First-principles data

DFT-r2SCAN predicts that InGa5P3As3 in Pmm2 has a lattice constant a of 3.980 Å, a lattice constant b of 11.95 Å and a lattice constant c of 5.636 Å.